Computed values

monoclinic ZrO2 (P21/c), Os on Zr's site, charge +1, spin 3/2, about C1 symmetry, nucleus: Zr with 7 O at 2.04 to 2.35 Å, 3.38 Å from the atom with the most spin by r2SCAN on HSE06 geometries (remark: hardly checked against measurements for such a metal; the isotropic part is numerically unsure by about 3 MHz; the isotropic part lacks core polarization; in a test radical the isotropic part was over 25% off the all-electron value) → ⁹¹Zr Fermi contact term A_iso -5.30 MHz
ordered Hf₀.₅Zr₀.₅O₂ (No. 7), Y-H pair (Y_Hf–Hᵢ), polar orthorhombic phase, Hf and Zr in alternate (001) planes, charge +1, spin 1/2, about C1 symmetry, nucleus: Zr with 7 O at 2.09 to 2.27 Å, 2.11 Å from the atom with the most spin by HSE06 (remark: the isotropic part is numerically unsure by about 3 MHz; the isotropic part lacks core polarization) → ⁹¹Zr Fermi contact term A_iso 10.8 MHz